Calculated properties

Formula	Case	Functional	Remark	Result
substitutional nitrogen (N_O) with additional hydrogen near the a-Al$_{2}$O$_{3}$/a-InGaZnO$_{4}$ heterointerface	0.2 Å into the amorphous InGaZnO4 from interface 1	r²SCAN	one site in one model; includes a wider rearrangement of the stack; the passivant doesn't stay bonded at the defect; not checked against measurements	binding energy with respect to atomic H (positive = exothermic binding), q = +3 → +3 3.54 eV
(V_O + H) near the interface of amorphous SiO$_{2}$ with overlying orthorhombic Hf$_{0.5}$Zr$_{0.5}$O$_{2}$(100)	5.7 Å into the amorphous SiO2 from interface 1	HISS	one site in one model; includes a wider rearrangement of the stack; the passivant doesn't stay bonded at the defect; its depth differs with its charge; not checked against measurements	binding energy with respect to atomic H (positive = exothermic binding), q = +2 → +2 0.72 eV
Si vacancy with added H near the interface of nitrided SiO2 on 4H-SiC(11-20)	2.2 Å into the 4H-SiC from interface 1	r²SCAN	one site in one model; a broken-symmetry spin state; not checked against measurements	binding energy with respect to atomic H (positive = exothermic binding), q = -1 → -1 4.41 eV
substitutional carbon (C_O) with additional hydrogen near the a-SiO$_{2}$/a-InGaZnO$_{4}$ heterointerface	1.7 Å into the amorphous InGaZnO4 from interface 1	HISS	one site in one model; not checked against measurements	binding energy with respect to atomic H (positive = exothermic binding), q = -1 → -1 4.20 eV; E$_{bind}$ of H (isolated-atom reference, positive = stable against loss of the atom), E$_{F}$ at the amorphous InGaZnO$_{4}$ CBM 4.20 eV
C on O's site with added H near the interface of amorphous HfO2 on amorphous InGaZnO4	6.7 Å into the amorphous InGaZnO4 from interface 1	HSE	one site in one model; includes a wider rearrangement of the stack; an unsure charge correction; the passivant doesn't stay bonded at the defect; a nearby site is lower; a lower state of another sort isn't counted; not checked against measurements	dissociation energy for release of a free H atom, E$_{F}$ = E$_{VBM}$ of a-InGaZnO$_{4}$ 4.37 eV; detachment energy of hydrogen as a free atom when the Fermi level lies at midgap of amorphous InGaZnO$_{4}$ 3.06 eV
oxygen vacancy with an added hydrogen atom near the interface of monoclinic HfO$_{2}$(001) deposited on amorphous SiO$_{2}$	2.5 Å into the monoclinic HfO2 from interface 1	HISS	one site in one model; not checked against measurements	binding energy with respect to atomic H (positive = exothermic binding), q = 0 → 0 2.42 eV
near-interfacial B_Si defect with H incorporated in Si$_{4}$O$_{5}$N$_{2}$-on-Si(001)	1.1 Å into the Si from interface 1	HSE	one site in one model; includes a wider rearrangement of the stack; not checked against measurements	binding energy with respect to atomic H (positive = exothermic binding), q = +1 → +1 0.40 eV
substitutional N on the Si sublattice with added H, close to the interface of SiO$_{2}$ on Si(001) (model 3)	0.8 Å into the amorphous SiO2 from interface 1	HSE	one site in one model; includes a wider rearrangement of the stack; its rebonding leaves an atom further out short of a bond; the passivant doesn't stay bonded at the defect; its depth differs with its charge; not checked against measurements	binding energy with respect to atomic H (positive = exothermic binding), q = +1 → +1 1.09 eV
N on Si's site with added H near the interface of SiO2 on Si0.75Ge0.25(001) strained to Si	2.4 Å into the Si0.75Ge0.25 from interface 1	r²SCAN	one site in one model; includes a wider rearrangement of the stack; not checked against measurements	binding energy with respect to atomic H (positive = exothermic binding), q = +1 → +1 2.48 eV; binding energy with respect to atomic H (positive = exothermic binding), q = 0 → 0 2.58 eV; binding energy with respect to atomic H (positive = exothermic binding), q = -1 → -1 2.47 eV; energy gain upon attaching an isolated hydrogen atom with the electron chemical potential at the VBM of Si$_{0.75}$Ge$_{0.25}$ 2.58 eV; H removal energy referenced to the free atom at E$_{F}$ = (E$_{c}$ + E$_{v}$)/2 of Si$_{0.75}$Ge$_{0.25}$ (positive if bound) 2.58 eV; hydrogen binding energy referenced to the isolated atom in the n-type limit (Fermi energy at the CBM of Si$_{0.75}$Ge$_{0.25}$, positive if favorable) 2.47 eV
V_O–H pair near the SiO$_{2}$/GaN heterointerface on the polar faces	2.5 Å into the amorphous SiO2 from interface 1, the Ga face, (0001), of GaN against SiO2	HSE	one site in one model; the defect moves or rebonds away from this site; the passivant doesn't stay bonded at the defect; not checked against measurements	binding energy with respect to atomic H (positive = exothermic binding), q = +2 → +2 1.82 eV; energy gain upon attaching an isolated hydrogen atom with the electron chemical potential at the VBM of GaN 4.56 eV; H removal energy referenced to the free atom at E$_{F}$ = (E$_{c}$ + E$_{v}$)/2 of GaN (positive if bound) 3.12 eV
substitutional nitrogen (N_O) with additional hydrogen near the a-HfO$_{2}$/a-In$_{2}$O$_{3}$ heterointerface	2.3 Å into the amorphous In2O3 from interface 1	r²SCAN	one site in one model; the passivant doesn't stay bonded at the defect; its depth differs with its charge; not checked against measurements	binding energy with respect to atomic H (positive = exothermic binding), q = 0 → 0 4.44 eV
a Si vacancy with added H near the interface of Si3N4 on Si(001)	1.2 Å into the Si from interface 1	HSE	one site in one model; the defect moves or rebonds away from this site; includes a wider rearrangement of the stack; the passivant doesn't stay bonded at the defect; its rebonding leaves an atom further out short of a bond; its depth differs with its charge; not checked against measurements	binding energy with respect to atomic H (positive = exothermic binding), q = +1 → +1 4.21 eV
N on O's site with added H near the interface of amorphous Al2O3 on amorphous InGa3Zn2O8	6.3 Å into the amorphous InGa3Zn2O8 from interface 1	HSE	one site in one model; not checked against measurements	binding energy with respect to atomic H (positive = exothermic binding), q = +1 → +1 3.54 eV; binding energy with respect to atomic H (positive = exothermic binding), q = 0 → 0 4.37 eV; E$_{bind}$ of H (isolated-atom reference, positive = stable against loss of the atom), E$_{F}$ at the amorphous InGa$_{3}$Zn$_{2}$O$_{8}$ CBM 3.50 eV
dangling bond on a Si atom bonded to three N, with H added, near the interface of Si$_{3}$N$_{4}$ on the polar orientations of Al$_{0.25}$Ga$_{0.75}$N	5.1 Å into the amorphous Si3N4 from interface 2, the N face, (000-1), of Al0.25Ga0.75N against Si3N4	HSE	one site in one model; a lower structure may be missing; not checked against measurements	H removal energy referenced to the free atom at E$_{F}$ = (E$_{c}$ + E$_{v}$)/2 of Al$_{0.25}$Ga$_{0.75}$N (positive if bound) 4.00 eV; hydrogen binding energy referenced to the isolated atom in the n-type limit (Fermi energy at the CBM of Al$_{0.25}$Ga$_{0.75}$N, positive if favorable) 3.45 eV
O vacancy with added H near the amorphous La$_{2}$O$_{3}$/amorphous SiO$_{2}$ interface	0.3 Å into the amorphous SiO2 from interface 1	HISS	one site in one model; not checked against measurements	binding energy with respect to atomic H (positive = exothermic binding), q = +1 → +1 4.13 eV; binding energy with respect to atomic H (positive = exothermic binding), q = 0 → 0 1.84 eV; detachment energy of hydrogen as a free atom when the Fermi level lies at midgap of amorphous La$_{2}$O$_{3}$ 3.63 eV
Ge_3≡Ge• + H near the GeO$_{2}$/Ge(001) interface	1.4 Å into the Ge from interface 2	HSE	one site in one model; a lower structure may be missing; not checked against measurements	binding energy with respect to atomic H (positive = exothermic binding), q = 0 → 0 2.81 eV; E$_{b}$ vs. free H atom (E$_{F}$ = E$_{V}$ of Ge, positive if bound) 2.81 eV; E$_{b}$ vs. free H atom (E$_{F}$ at Ge midgap, positive if bound) 2.60 eV; binding energy E$_{b}$ with respect to a free H atom (E$_{F}$ at the Ge CBM, E$_{b}$ > 0 if bound) 2.27 eV
Ga vacancy with added H near the interface of Al$_{2}$O$_{3}$ on GaN(0001)	0.8 Å into the GaN from interface 1, the Ga face, (0001), of GaN against Al2O3	HSE	one site in one model; a broken-symmetry spin state; not checked against measurements	binding energy with respect to atomic H (positive = exothermic binding), q = 0 → 0 4.90 eV
substitutional nitrogen (N_O) with additional hydrogen near the a-HfO$_{2}$/a-InGa$_{3}$Zn$_{2}$O$_{8}$ heterointerface	0.6 Å into the amorphous InGa3Zn2O8 from interface 1	r²SCAN	one site in one model; not checked against measurements	binding energy with respect to atomic H (positive = exothermic binding), q = 0 → 0 4.57 eV
an O vacancy with added H near the interface of amorphous Al2O3 on β-Ga2O3(-201)	1.4 Å into the amorphous Al2O3 from interface 1	HSE	one site in one model; a lower structure may be missing; the passivant doesn't stay bonded at the defect; its depth differs with its charge; not checked against measurements	binding energy (positive if bound) relative to a free H atom (Fermi level at the VBM of β-Ga2O3) 6.14 eV; binding energy (positive if bound) relative to a free H atom (Fermi level at mid-gap of β-Ga2O3) 4.04 eV
nitrogen-vacancy–hydrogen complex near the interface of Al$_{2}$SiO$_{5}$-capped GaN(0001)	1.5 Å into the GaN from interface 1, the Ga face, (0001), of GaN against Al2SiO5	r²SCAN	one site in one model; the defect moves or rebonds away from this site; includes a wider rearrangement of the stack; the passivant doesn't stay bonded at the defect; its depth differs with its charge; not checked against measurements	binding energy with respect to atomic H (positive = exothermic binding), q = +3 → +3 0.85 eV; binding energy with respect to atomic H (positive = exothermic binding), q = +2 → +2 2.50 eV; energy gain upon attaching an isolated hydrogen atom with the electron chemical potential at the VBM of GaN 2.87 eV; H removal energy referenced to the free atom at E$_{F}$ = (E$_{c}$ + E$_{v}$)/2 of GaN (positive if bound) 1.69 eV
O vacancy with added H near the amorphous HfO$_{2}$/amorphous Al$_{2}$O$_{3}$ interface	5.0 Å into the amorphous Al2O3 from interface 1	HISS	one site in one model; the defect moves or rebonds away from this site; an unsure charge correction; a lower structure may be missing; the passivant doesn't stay bonded at the defect; includes a wider rearrangement of the stack; its depth differs with its charge; not checked against measurements	dissociation energy for release of a free H atom, E$_{F}$ = E$_{VBM}$ of a-HfO$_{2}$ 5.88 eV; detachment energy of hydrogen as a free atom when the Fermi level lies at midgap of amorphous HfO$_{2}$ 2.70 eV
O dangling bond (backed by one Si) with added H near the interface of amorphous SiO2 on monolayer MoS2	0.5 Å into the amorphous SiO2 from interface 1	HSE06+D3(BJ)	one site in one model; includes a wider rearrangement of the stack; the defect moves or rebonds away from this site; a lower structure may be missing; this method missed its lab check	binding energy with respect to atomic H (positive = exothermic binding), q = 0 → 0 5.17 eV; E$_{bind}$ (free H atom reference, >0 = bound), E$_{F}$ = E$_{VBM}$ of single-layer MoS$_{2}$ 3.92 eV
C on N's site with added H near the interface of Si3N4 on the polar faces of GaN	6.0 Å into the GaN from interface 2, the N face, (000-1), of GaN against Si3N4	HSE	one site in one model; not checked against measurements	energy gain upon attaching an isolated hydrogen atom with the electron chemical potential at the VBM of GaN 4.13 eV; H removal energy referenced to the free atom at E$_{F}$ = (E$_{c}$ + E$_{v}$)/2 of GaN (positive if bound) 2.52 eV; hydrogen binding energy referenced to the isolated atom in the n-type limit (Fermi energy at the CBM of GaN, positive if favorable) 0.92 eV
O vacancy with added H near the amorphous ZrO$_{2}$/amorphous Al$_{2}$O$_{3}$ interface	0.1 Å into the amorphous Al2O3 from interface 1	HSE	one site in one model; includes a wider rearrangement of the stack; a lower structure may be missing; the passivant doesn't stay bonded at the defect; its depth differs with its charge; not checked against measurements	dissociation energy for release of a free H atom, E$_{F}$ = E$_{VBM}$ of a-ZrO$_{2}$ 5.62 eV; detachment energy of hydrogen as a free atom when the Fermi level lies at midgap of amorphous ZrO$_{2}$ 3.09 eV
N on Si's site with added H near the interface of pseudomorphic Si0.75Ge0.25 on Si(001)	7.9 Å into the Si0.75Ge0.25 from interface 1	HSE	one site in one model; the passivant doesn't stay bonded at the defect; not checked against measurements	binding energy with respect to atomic H (positive = exothermic binding), q = 0 → 0 2.69 eV; energy gain upon attaching an isolated hydrogen atom with the electron chemical potential at the VBM of Si$_{0.75}$Ge$_{0.25}$ 2.53 eV; H removal energy referenced to the free atom at E$_{F}$ = (E$_{c}$ + E$_{v}$)/2 of Si$_{0.75}$Ge$_{0.25}$ (positive if bound) 2.69 eV; hydrogen binding energy referenced to the isolated atom in the n-type limit (Fermi energy at the CBM of Si$_{0.75}$Ge$_{0.25}$, positive if favorable) 2.35 eV